Computed values

When a (110) slab of Al4Fe3Mn (#139) (slab: large) is calculated with the study of adsorption in BEEF-vdW (on RPBE's structures), the σ(E_ads) of COOH from the BEEF-vdW ensemble is 0.23 eV, the σ(E_ads) of HCOO from the BEEF-vdW ensemble is 0.35 eV and the BEEF-vdW error estimate for the adsorption energy of COOH relative to that of HCOO is 0.24 eV.

When a (13-1) slab of AgAu4Sn (#12) (slab: large) is calculated with the study of adsorption in BEEF-vdW (on RPBE's structures), the σ(E_ads) of COOH from the BEEF-vdW ensemble is 0.18 eV, the σ(E_ads) of HCOO from the BEEF-vdW ensemble is 0.39 eV and the BEEF-vdW error estimate for the adsorption energy of COOH relative to that of HCOO is 0.34 eV.

We ran the study of adsorption in BEEF-vdW (on RPBE's structures) on a (0001) slab of AgAsGeS (#160) and found that its σ(E_ads) of COOH from the BEEF-vdW ensemble is 0.22 eV, its BEEF-vdW error estimate for the adsorption energy of COOH relative to that of HCOO is 0.25 eV and its σ(E_ads) of HCOO from the BEEF-vdW ensemble is 0.34 eV.